Formula  Space group  Case  Theory  Remark  Quadrupole coupling eQVzz/h of ⁹¹Zr [MHz]
monoclinic ZrO2  P21/c  La on Zr's site next to a vacancy of O, charge -2, spin 1/2, on the O site with 3 Zr at a mean 2.09 Å, about C1 symmetry, nucleus: Zr with 6 O at 2.16 to 2.46 Å, with the most spin  PBEsol on HSE06 geometries  not checked against measurements  -36.3